DFT results

orthorhombic ScIn3GaN5 (scandium indium gallium nitride) in Imm2, No. 44 / vdW-DF2 / effective mass of electrons 0.11 m₀
trigonal K2CuIrH6 (potassium copper iridium hydride) in P-3m1, No. 164 / PBEsol / effective mass of electrons 0.71 m₀
monoclinic Bi3SbGa2Te9 in Cm, No. 8 / HSE03 (remark: doubtful) / effective mass of electrons 0.52 m₀
Y3LuW4N12 in C2 / optPBE-vdW (remark: doubtful) / effective mass of electrons 1.55 m₀